Calculated properties

At the PBEsol level, tetragonal Hf2NbGe2 (space group P4/mbm, tetragonal) shows a K0 of 161 GPa.
According to PET-OMat-S (machine-learned potential), monoclinic Hf2PtNiSi4 (space group Pm, monoclinic) (under biaxial strain of +1.5% in the (001) plane) has an E_strained − E_unstrained of 4.677 meV/atom and an avg. in-plane stress (+ = tension) of 3.166 GPa.
According to MS-PBEl, cubic Fe2MnPd (space group Fm-3m, cubic) (under 20 GPa pressure) has a magnetization M of 1.9 μB per atom.
According to TASK, tetragonal Cs2TcFCl5 (space group I4mm, tetragonal) has a density of states N(E) averaged over approximately EF ± 0.2 eV of 1.669 states/eV per atom.
At the SevenNet-l3i5 (machine-learned potential) level, tetragonal TaNbSn4 (space group I422, tetragonal) (remark: without LO-TO splitting) shows a top zone-centre optical mode of 183 cm-1.
According to PBEsol, tetragonal Ti2Al2WRu3 (space group P4mm, tetragonal) has a formation energy per atom of -0.5 eV atom⁻¹.
At the MACE-MPA-0 (machine-learned potential) level, hexagonal Ga2GeN (space group P6_3/mmc, hexagonal) (remark: without LO-TO splitting) shows a top zone-centre optical mode of 179 cm-1.
According to vdW-DF2, NbMoCo4 (space group F-43m) has an average volume per atom of 13 Å3/atom.
At the HSE06+D3(BJ) level, 1T-platinum diselenide ([11-20] axis strained uniaxially by -1%) shows a calculated band gap Eg of 0.0 eV. Experiment gives PtSe2 (1T, P-3m1) a band gap of 0.62 eV (film, bilayer, scanning tunneling spectroscopy).
According to LDA, orthorhombic W2Pt2AgAu (space group Imma, orthorhombic) has a density of states N(E) averaged over approximately EF ± 0.4 eV of 0.425 states/eV per atom.
At the OFR2 level, rhombohedral Ti8SiC3 (space group R-3m, rhombohedral) shows a density of states N(E) averaged over approximately EF ± 0.4 eV of 0.703 states/eV per atom.
According to SG4, AgCuCoSn (space group Pmmm) (+1.5% shear strain between [010] and [100]) has a lowest zone-centre optic mode frequency (negative when imaginary) of 83.14 cm-1.